[HSE] KNbTe2 (space group P63/mmc): calculated energy gap = 1.07 eV
[HSE] WSi2N4 (space group P-6m2): calculated energy gap = 2.57 eV
[DD-RSH-CAM with spin-orbit coupling] RbBa2Sr2Ca2H5S4 (space group C2/m): calculated energy gap = 4.45 eV
[HSE] MgAl2O4 (space group I41/amd): calculated energy gap = 6.63 eV
[HSE] O15Pb5Ta4 (space group P-3c1): calculated energy gap = 3.94 eV
[HSE] N2O6Sr9 (space group P-31m): calculated energy gap = 1.05 eV
[r²SCAN+rVV10] F2MoO4Sn (space group P-1): calculated energy gap = 3.24 eV
[HSE] CuMoO4 (space group Cmcm): calculated energy gap = 3.28 eV
[r²SCAN] N9Zr8 (space group P63/mmc): calculated energy gap = 0.00 eV
[HSE] In4MgN4O (space group Cmc21): calculated energy gap = 0.96 eV
[r²SCAN] GeMn2Te (space group Ima2): calculated energy gap = 0.00 eV
[r²SCAN] La2N4ScZr (space group Pmma): calculated energy gap = 0.00 eV
[HSE] AsS3Y (space group Cmc21): calculated energy gap = 1.69 eV
[HSE] BaCaCdGa2GeO8 (space group Pc): calculated energy gap = 4.10 eV
[HSE] CsGaSe2-mC16: calculated energy gap = 3.54 eV
[HSE] Ba2F7Tl (space group P21/c): calculated energy gap = 5.66 eV